Calculated properties

SiOCH model surface of methylated a-SiO2 (2.8 Si-CH3/nm², 1.4 OH/nm²), reaction OH* + triazole → C2H2N3* + H2O (triazole = 1,2,4-triazole), 1.45 nm² cell, gas at 10 Pa by transition-state theory on r2SCAN+rVV10 (remark: this method missed its lab check on sticking probabilities; one patch of a glass that a learned potential made; the slab may have a lower form) -> Arrhenius parameter Ea for the rate constant from the adsorbed state at 250 °C 1.43 eV, lg(A/s⁻¹) for the forward reaction of the adsorbed reactant, T = 250 °C 12.1, log10 of the first-order rate constant for reaction of the adsorbed species, in s⁻¹, at 250 °C -1.6, log10 of the reverse rate constant in s⁻¹ at 250 °C 9.0, log10 of the fraction of impinging molecules that react at 250 °C -10.3